First-principles data

When a free-standing (111) film of 6 cation layers cut from monoclinic (P21/c) HfO2 (bare, doped with 1 Ti for Hf per 49 Å² cell, dopants in the outermost cation layer) is calculated with PBEsol on r2SCAN+rVV10 geometries (remark: not checked against measurements), the solution energy relative to rutile TiO2 and monoclinic HfO2 is -0.074 eV per Ti and the dopant-induced shift in the vacuum-level step ΔE_vac (dopant side minus far side) is 0.23 eV.